{"compound": "alpha-quartz O2Si", "system": "complex of C at the Si position and C at the O position, charge 0, C1 symmetry, local vibrational mode: the 2nd highest of 3", "method": "RPBE at r2SCAN's lattice", "remark": "its lab check passed, but had no case like this", "harmonic vibrational wavenumber [cm^-1]": 1299}
{"compound": "gaseous BHBr⁺", "system": "singlet, cation of: bromohydridoboron", "method": "ωB97X-D3(BJ)", "harmonic frequency ω_1 (of 4 modes, lowest first) [cm^-1]": 708, "harmonic frequency ω_2 (of 4 modes, lowest first) [cm^-1]": 709, "harmonic frequency ω_3 (of 4 modes, lowest first) [cm^-1]": 966, "harmonic frequency ω_4 (of 4 modes, lowest first) [cm^-1]": 2856}
{"compound": "HfZrO4", "space_group": "Pc", "system": "Al on Hf's site next to interstitial H, polar orthorhombic phase, Hf and Zr in alternate (001) planes, charge -2, C1 symmetry, local vibrational mode: the 3rd highest of 3", "method": "RPBE at r2SCAN's lattice", "harmonic frequency calculated in the 96-atom host supercell with one k-point [cm^-1]": 1056}
{"compound": "gaseous Ga(O)H", "system": "name: hydridooxogallium", "method": "ωB97X-D3(BJ)", "harmonic frequency ω_1 (of 4 modes, lowest first) [cm^-1]": 521, "harmonic frequency ω_2 (of 4 modes, lowest first) [cm^-1]": 525, "harmonic frequency ω_3 (of 4 modes, lowest first) [cm^-1]": 980, "harmonic frequency ω_4 (of 4 modes, lowest first) [cm^-1]": 2152}
{"compound": "Si-I", "system": "complex of an interstitial F atom and substitutional Au, charge +2, Cs but nearly C3v symmetry, local vibrational mode: the only one, mainly a stretch of Si-F", "method": "DFT (r2SCAN)", "harmonic vibrational wavenumber [cm^-1]": 796, "harmonic frequency calculated in the 64-atom host supercell with one k-point [cm^-1]": 813, "wavenumber ν̃ in the harmonic approximation (Si-30 replacing one Si-28 atom 1.63 Å away from the defect's F) [cm^-1]": 786}
{"compound": "(0001) surface of β-Si3N4 bearing 6.0 NH2 and 6.0 NH per square nanometer", "system": "band of the symmetric N-H stretch of NH2 bonded to Si (2 modes per cell) at the reacting site after the step N-H* + Hf(NEtMe)4 → N-Hf(NEtMe)3* + HNEtMe, 1.5 nm² cell", "method": "r2SCAN+rVV10", "remark": "such values missed their lab check in r2SCAN+rVV10; the product may have lower forms", "intensity-weighted average harmonic wavenumber [cm^-1]": 3501, "anharmonic wavenumber estimated from a Morse potential [cm^-1]": 3340, "harmonic band position after H → D exchange [cm^-1]": 2531}
{"compound": "gaseous SnO(OH)⁺", "system": "singlet, rearranged, cation of: hydroxooxotin", "method": "ωB97X-D3(BJ)", "harmonic frequency ω_1 (of 6 modes, lowest first) [cm^-1]": 300, "harmonic frequency ω_2 (of 6 modes, lowest first) [cm^-1]": 576, "harmonic frequency ω_3 (of 6 modes, lowest first) [cm^-1]": 615, "harmonic frequency ω_4 (of 6 modes, lowest first) [cm^-1]": 933, "harmonic frequency ω_5 (of 6 modes, lowest first) [cm^-1]": 1269, "harmonic frequency ω_6 (of 6 modes, lowest first) [cm^-1]": 3737}
{"compound": "hydroxylated (-111) face of monoclinic-phase HfO2 with singly coordinated OH at 2.3 nm⁻² and bridging OH at 2.3 nm⁻²", "system": "band of the O-H stretch of OH bonded to two Hf (one mode per cell) at the reacting site before the step O-HfCl3* + H2O → O-HfCl2(OH)* + HCl (earlier: HfCl4 binds at O-H and loses Cl as HCl), 1.3 nm² cell", "method": "r2SCAN+rVV10", "remark": "such values missed their lab check in r2SCAN+rVV10", "ω_harm [cm^-1]": 3787, "anharmonic wavenumber estimated from a Morse potential [cm^-1]": 3598, "harmonic band position after H → D exchange [cm^-1]": 2756}
{"compound": "gaseous LuI2⁻", "system": "singlet, anion of: lutetium diiodide", "method": "ωB97X-D3(BJ)", "harmonic frequency ω_1 (of 4 modes, lowest first) [cm^-1]": 17, "harmonic frequency ω_2 (of 4 modes, lowest first) [cm^-1]": 18, "harmonic frequency ω_3 (of 4 modes, lowest first) [cm^-1]": 122, "harmonic frequency ω_4 (of 4 modes, lowest first) [cm^-1]": 181}
{"compound": "Ge(100)-(2×1):H with one H bonded to each Ge of every dimer", "system": "band of the rock of CH3 bonded to Si (the highest in wavenumber of 3 such; 3 modes per cell) at the reacting site after the step Ge-H* + SiMe3(NMe2) → Ge-SiMe3* + HNMe2, 1.3 nm² cell", "method": "rev-vdW-DF2", "remark": "the product may have lower forms", "intensity-weighted average harmonic wavenumber [cm^-1]": 826}
{"compound": "AlN(0001) surface with 75% of the surface Al sites terminated by NH2 and 25% by NH3", "system": "band of the N-H stretch of hydrogen-bonded NH3 bonded to Al (the higher in wavenumber of 2 such; 3 modes per cell), 1.0 nm² cell", "method": "r2SCAN+rVV10", "remark": "the slab has an unscreened polarization field", "intensity-weighted average harmonic wavenumber [cm^-1]": 3217, "harmonic band position after H → D exchange [cm^-1]": 2347}
{"compound": "4H-CSi", "system": "complex of an interstitial H atom and the C self-interstitial, 4H polytype, charge 0, Cs symmetry, local vibrational mode: the 3rd highest of 7, shared by the defect's C and H", "method": "HSE06 at r2SCAN's lattice", "harmonic vibrational wavenumber [cm^-1]": 1416}
{"compound": "clean Si0.5Ge0.5(001)-2×1", "system": "band of the antisymmetric Si-H stretch of SiH3 bonded to Si (one mode per cell) at the reacting site after the step SiH4(g) → SiH3* + H* (at the two atoms of one dimer (bare Si and bare Si)), 2.5 nm² cell", "method": "rev-vdW-DF2", "remark": "the product may have lower forms", "ω_harm [cm^-1]": 2143}
{"compound": "gaseous Au(OH)", "system": "name: hydroxogold", "method": "ωB97X-D3(BJ)", "harmonic frequency ω_1 (of 3 modes, lowest first) [cm^-1]": 569, "harmonic frequency ω_2 (of 3 modes, lowest first) [cm^-1]": 951, "harmonic frequency ω_3 (of 3 modes, lowest first) [cm^-1]": 3847}
{"compound": "β-Ga2O3", "space_group": "C2/m", "system": "complex of an interstitial H atom and an interstitial H atom, charge 0, Cs symmetry, local vibrational mode: the 3rd highest of 4, mainly a rattling of the whole H2 molecule", "method": "PBEsol at r2SCAN's lattice", "remark": "the structure may be metastable in r2SCAN", "harmonic vibrational wavenumber [cm^-1]": 922}
{"compound": "hydroxylated alpha-Al2O3 (0001) carrying 15.3 × 10¹⁴ bridging OH/cm²", "system": "gain peak (mostly the antisymmetric C-H stretch of CH3 bonded to N) in the infrared difference spectrum (after less before, reacting groups only, field normal to the surface, 20 cm-1 line width) of the step O-H* + SiMe2(NMe2)2 → O-SiMe2(NMe2)* + HNMe2, 1.4 nm² cell", "method": "r2SCAN+rVV10", "remark": "such values missed their lab check in r2SCAN+rVV10; the product may have lower forms", "ω_harm [cm^-1]": 2989}
{"compound": "gaseous BeBr2⁺", "system": "doublet, cation of: beryllium dibromide", "method": "ωB97X-D3(BJ)", "harmonic frequency ω_1 (of 4 modes, lowest first) [cm^-1]": 80, "harmonic frequency ω_2 (of 4 modes, lowest first) [cm^-1]": 129, "harmonic frequency ω_3 (of 4 modes, lowest first) [cm^-1]": 180, "harmonic frequency ω_4 (of 4 modes, lowest first) [cm^-1]": 754}
{"compound": "gaseous GeFI⁻", "system": "doublet, anion of: fluoroiodogermylene", "method": "ωB97X-D3(BJ)", "harmonic frequency ω_1 (of 3 modes, lowest first) [cm^-1]": 127, "harmonic frequency ω_2 (of 3 modes, lowest first) [cm^-1]": 196, "harmonic frequency ω_3 (of 3 modes, lowest first) [cm^-1]": 554}
{"compound": "monoclinic O2Zr", "space_group": "P21/c", "system": "complex of an interstitial H atom and Mg at the Zr position, charge -1, C1 symmetry, local vibrational mode: the 2nd highest of 2, a bend or wag of H across its bond to O", "method": "DFT (r2SCAN)", "harmonic vibrational wavenumber [cm^-1]": 1122, "harmonic vibrational frequency of the deuterated defect (H → D) [cm^-1]": 815}
{"compound": "gaseous CrI2⁺", "system": "sextet, rearranged, cation of: chromium diiodide", "method": "ωB97X-D3(BJ)", "harmonic frequency ω_1 (of 3 modes, lowest first) [cm^-1]": 107, "harmonic frequency ω_2 (of 3 modes, lowest first) [cm^-1]": 228, "harmonic frequency ω_3 (of 3 modes, lowest first) [cm^-1]": 286}
{"compound": "gaseous MnOCl2⁺", "system": "quintet, rearranged, cation of: dichlorooxomanganese", "method": "ωB97X-D3(BJ)", "harmonic frequency ω_1 (of 6 modes, lowest first) [cm^-1]": 74, "harmonic frequency ω_2 (of 6 modes, lowest first) [cm^-1]": 85, "harmonic frequency ω_3 (of 6 modes, lowest first) [cm^-1]": 246, "harmonic frequency ω_4 (of 6 modes, lowest first) [cm^-1]": 502, "harmonic frequency ω_5 (of 6 modes, lowest first) [cm^-1]": 594, "harmonic frequency ω_6 (of 6 modes, lowest first) [cm^-1]": 792}
{"compound": "cubic In2O3", "system": "complex of C at the O position and Al at the In position, charge +4, C1 symmetry, local vibrational mode: the 2nd highest of 7 found about its light atoms, mainly a stretch of O-C", "method": "DFT (r2SCAN)", "remark": "its lab check passed, but had no case like this; further local modes may be missing", "harmonic vibrational wavenumber [cm^-1]": 1384, "harmonic wavenumber ν̃ with the defect's carbon-12 atom replaced by carbon-13 [cm^-1]": 1348, "harmonic LVM frequency with one ¹⁶O located 1.28 Å from the defect C replaced by ¹⁸O [cm^-1]": 1358}
{"compound": "OH-terminated amorphous InGaZnO4 (6.9 OH nm⁻²)", "system": "band of the bend of OH bonded to two Zn (the 2nd highest in wavenumber of 3 such; one mode per cell), 1.2 nm² cell", "method": "r2SCAN+rVV10", "remark": "such values missed their lab check in r2SCAN+rVV10; one small patch, and a learned potential made the glass", "ω_harm [cm^-1]": 717, "harmonic band position after H → D exchange [cm^-1]": 546}
{"compound": "bare Ru(0001)", "system": "gain peak (mostly the umbrella of CH3 bonded to N) in the infrared difference spectrum (after less before, reacting groups only, field normal to the surface, 20 cm-1 line width) of the step Hf(NMe2)4 → Hf(NMe2)3* + NMe2*, 1.0 nm² cell", "method": "r2SCAN+rVV10", "remark": "such values missed their lab check in r2SCAN+rVV10; the product may have lower forms", "ω_harm [cm^-1]": 1448}
{"compound": "gaseous InH2I⁻", "system": "doublet, anion of: dihydridoiodoindium", "method": "ωB97X-D3(BJ)", "harmonic frequency ω_1 (of 6 modes, lowest first) [cm^-1]": 155, "harmonic frequency ω_2 (of 6 modes, lowest first) [cm^-1]": 401, "harmonic frequency ω_3 (of 6 modes, lowest first) [cm^-1]": 490, "harmonic frequency ω_4 (of 6 modes, lowest first) [cm^-1]": 605, "harmonic frequency ω_5 (of 6 modes, lowest first) [cm^-1]": 1590, "harmonic frequency ω_6 (of 6 modes, lowest first) [cm^-1]": 1597}
{"compound": "gaseous SiH2F", "system": "name: fluorosilyl radical", "method": "ωB97X-D3(BJ)", "harmonic frequency ω_1 (of 6 modes, lowest first) [cm^-1]": 712, "harmonic frequency ω_2 (of 6 modes, lowest first) [cm^-1]": 805, "harmonic frequency ω_3 (of 6 modes, lowest first) [cm^-1]": 876, "harmonic frequency ω_4 (of 6 modes, lowest first) [cm^-1]": 937, "harmonic frequency ω_5 (of 6 modes, lowest first) [cm^-1]": 2201, "harmonic frequency ω_6 (of 6 modes, lowest first) [cm^-1]": 2235}